| crystal | system | functional | remark | solution energy (taking up hexagonal La2O3 and H2O and giving off rutile TiO2) [eV per La] | change in E_vac(dopant side) − E_vac(far side) due to doping [eV] |
|---|---|---|---|---|---|
| a free-standing (110) film of 6 cation layers cut from rutile (P42/mnm) TiO2 | 2×1 cell, bare, doped with 1 La for Ti and 1 interstitial H per 38 Å² cell, dopants in the second cation layer | r²SCAN on r²SCAN+rVV10 geometries | not checked against measurements | 0.902 | 0.48 |